Computed values

When O4 Rb3 Re1 (space group I-42m) (at the lattice parameters of Cs3ReO4) is calculated with r2SCAN+D3(BJ), the lowest zone-centre optic mode frequency (negative when imaginary) is 46.13 cm^-1, the average high-frequency dielectric constant is 2.840, the directionally averaged long-wavelength refractive index is 1.685 and the double refraction (ne − no) is -0.040.
We ran HISS on Cd1 Hg1 S1 Se1 (space group P63mc) and found that its calculated min. direct gap is 1.164 eV.
When Sc4ZrO4 (space group I4/m) is calculated with DFT (LDA) (remark: doubtful: it includes the strain energy of another functional's geometry), the formation energy from the elements is -2.96 eV/atom.
When Ir4 S1 Sb4 Se3 (space group R3) is calculated with DFT-PBEsol, the mean atomic volume is 19.3 Å^3/atom.
We ran r2SCAN+D3(BJ) on Al1 As1 (+0.5% isotropic strain within the (111) plane) and found that its calculated min. direct gap is 2.539 eV. In experiments on unstrained Al1 As1 (F-43m), the smallest direct gap is 3.13 eV (Γ point).
We ran DFT-PBEsol on Ca2 Mg1 N2 (space group C2/m) and found that its lowest zone-centre optic mode frequency (negative when imaginary) is 147.5 cm^-1.
We ran DFT-r2SCAN on Ga4 In1 Mg1 S8 (space group F-43m) (ε_[111] = -3%, uniaxial) (remark: without LO-TO splitting) and found that its highest-frequency Γ mode without LO–TO splitting is 390 cm^-1.
We ran DFT-HSE06 on Co1 Ni1 Pt2 Si2 (space group R3m) and found that its average DOS within approximately ±0.2 eV of the Fermi level is 0.208 states/eV per atom, its polycrystalline shear modulus in the Voigt-Reuss-Hill approximation is 74.76 GPa, its E_Hill is 200.5 GPa, its elastic stiffness c11 is 338.6 GPa, its elastic stiffness c12 is 183.6 GPa and its elastic stiffness c13 is 176.2 GPa.